Simulation summary

According to r2SCAN+rVV10, the reaction O-H* + O-AlCl2* → (O)2AlCl* + HCl (later ligand exchange; following O-H* + AlCl3 → O-AlCl2* + HCl; the grafted Al is bonded to one O and one OH of the surface) on Si(100)-(2×1) with one OH and one H per dimer, all OH on the same side of the dimer row (1.18 nm² simulation cell) (remark: this method missed its lab check on barriers) has an Ea of 1.05 eV, a backward barrier from the adsorbed products of 0.11 eV and an Ea,overall incl. desorption (largest energy increase from any state to a later one) of 1.57 eV.